{"formula": "NbWTe4", "sg": "Cm", "xc": "r2SCAN+rVV10", "net spin moment [μ_B/atom]": 0.00}
{"formula": "FeO(ClO4)", "sg": "C2/c", "xc": "r2SCAN+U+rVV10", "net spin moment [μ_B/atom]": 0.00}